Simulation summary

Compound & Space group & Case & Functional & Remark & Result \\
\hline
tetragonal O$_{6}$RuSr$_{2}$Zr & No. 87 & +1.5% axial strain in the [100] direction & MACE-MPA-0 (machine-learned potential) & - & energy relative to the unstrained cell 1.445 meV/atom; uniaxial stress, positive in tension 2.307 GPa \\
tetragonal HfO$_{9}$Sr$_{3}$Ti$_{2}$ & No. 123 & +2.4% axial strain in the [001] direction & SevenNet-0 (machine-learned potential) & - & energy relative to the unstrained cell 5.792 meV/atom; uniaxial stress, positive in tension 5.828 GPa \\
monoclinic AlInO$_{3}$ & No. 8 & +2% isotropic strain within the (010) plane & MACE-MPA-0 (machine-learned potential) & - & energy relative to the unstrained cell 7.682 meV/atom; mean in-plane stress, positive in tension 5.106 GPa \\
rhombohedral CoPdSe$_{2}$ & No. 166 & under biaxial strain of +2.4% in the (0001) plane, other dimensions fixed & PET-OMat-S (machine-learned potential) & - & energy relative to the unstrained cell 9.213 meV/atom; mean in-plane stress, positive in tension 3.108 GPa \\
orthorhombic B$_{8}$OsRh$_{3}$ & No. 38 & -1.6% isotropic strain within the (001) plane & SevenNet-l3i5 (machine-learned potential) & - & energy relative to the unstrained cell 6.731 meV/atom; mean in-plane stress, positive in tension -7.479 GPa \\
orthorhombic ordered Ta$_{0.5}$Nb$_{0.5}$N & No. 40 & +0.8% isotropic strain within the (100) plane & GGA-PBE & - & energy relative to the unstrained cell 3.104 meV/atom; mean in-plane stress, positive in tension 5.839 GPa \\
STeW & - & free-standing 2D crystal, biaxial in-plane strain ε = +0.5% & GGA-PBEsol & - & energy relative to the unstrained cell 0.519 meV/atom; mean in-plane stress, positive in tension 0.726 N/m \\
WMoO4 & P-6m2 & +1% uniaxial strain along [1-100], other dimensions held & LDA & - & energy relative to the unstrained cell 1.825 meV/atom; uniaxial stress, positive in tension 5.348 GPa \\
CaMg2Sb2 & P-3m1 & -1.2% biaxial strain in the (10-10) plane & GGA-PBEsol & - & energy relative to the unstrained cell 2.095 meV/atom; mean in-plane stress, positive in tension -1.024 GPa \\
Cu2ZnSnSe4 & I-42m & +0.5% biaxial strain in the (100) plane & PET-MAD-S 1.6 (machine-learned potential) & - & energy relative to the unstrained cell 0.235 meV/atom; mean in-plane stress, positive in tension 0.323 GPa \\
monoclinic CoGe$_{4}$Ni$_{7}$Si$_{4}$ & No. 6 & -1% isotropic strain within the (010) plane & SevenNet-0 (machine-learned potential) & - & energy relative to the unstrained cell 0.463 meV/atom; mean in-plane stress, positive in tension -0.588 GPa \\
trigonal MoN$_{3}$W$_{2}$ & No. 156 & -1% isotropic strain within the (0001) plane & AM05 & doubtful & energy relative to the unstrained cell 3.347 meV/atom \\
rhombohedral In$_{5}$Sn & No. 155 & +1% isotropic strain within the (0001) plane & PBE+SOC & doubtful & energy relative to the unstrained cell 0.671 meV/atom \\
orthorhombic La$_{3}$O$_{8}$Re & No. 63 & +2.25% shear, axes [010] and [100] & GGA-PBEsol & - & energy relative to the unstrained cell 1.581 meV/atom; shear stress 1.660 GPa \\
rutile HfO$_{2}$ & - & uniaxial strain ∥ [100]: -3%, transverse dimensions constant & GGA-PBEsol & - & energy relative to the unstrained cell 10.45 meV/atom; uniaxial stress, positive in tension -8.534 GPa \\
MoWTe4 & - & sheet, +1.5% biaxial strain in its plane & LDA & - & energy relative to the unstrained cell 5.351 meV/atom; mean in-plane stress, positive in tension 1.648 N/m \\
monoclinic ordered Hf$_{0.5}$Ti$_{0.5}$O$_{2}$ & No. 8 & +1% isotropic strain within the (010) plane & GGA-PBE & - & energy relative to the unstrained cell 2.266 meV/atom; mean in-plane stress, positive in tension 2.859 GPa \\
trigonal CdGa$_{2}$O$_{6}$Sn & No. 164 & +2% isotropic strain within the (0001) plane & CHGNet 0.3.0+D3(BJ) (machine-learned potential) & - & energy relative to the unstrained cell 0.963 meV/atom; mean in-plane stress, positive in tension -0.338 GPa \\
orthorhombic CoFe$_{3}$ & No. 65 & uniaxial strain ∥ [001]: +1.5%, transverse dimensions constant & MEAM (force field) & - & energy relative to the unstrained cell 2.744 meV/atom; uniaxial stress, positive in tension 4.973 GPa \\
B1 ClLi & - & uniaxial strain ∥ [111]: +2%, transverse dimensions constant & r²SCAN & - & energy relative to the unstrained cell 0.753 meV/atom; uniaxial stress, positive in tension 1.387 GPa \\
GaAlAs2 & P3m1 & +1.5% biaxial strain in the (0001) plane & GFN1-xTB (tight binding) & - & energy relative to the unstrained cell 4.170 meV/atom; mean in-plane stress, positive in tension 1.890 GPa \\
tetragonal PtS & - & under biaxial strain of +2% in the (001) plane, other dimensions fixed & SevenNet-0 (machine-learned potential) & - & energy relative to the unstrained cell 9.834 meV/atom; mean in-plane stress, positive in tension 3.989 GPa \\
La2Co3 & Cmce & +2% biaxial strain in the (001) plane & MACE-MPA-0 (machine-learned potential) & - & energy relative to the unstrained cell 3.027 meV/atom; mean in-plane stress, positive in tension 1.219 GPa \\
monoclinic Ni$_{2}$PdSi$_{4}$Zr & No. 6 & +1.5% isotropic strain within the (001) plane & PET-OMat-S (machine-learned potential) & - & energy relative to the unstrained cell 3.084 meV/atom; mean in-plane stress, positive in tension 2.178 GPa \\